When a sheet of AgNO2 (Imm2) (1 layer) is calculated with LAK, the electron affinity χ is 5.01 eV.

We ran rVV10 on the (11-20) surface of Al2O3 (R3m) (9.1 Å film) and found that its electron affinity χ is 3.63 eV. In experiments on Al2O3 (phase not stated), the electron affinity is 1.92 eV.

When the CaSrSi (010) surface (Pnma) (film 9.8 angstroms in thickness) is calculated with PBEsol, the electron affinity χ is 2.58 eV.

When a nanosheet of As2O3 (Fdd2) (3L) is calculated with PBE+D3(BJ), the electron affinity χ is 2.40 eV.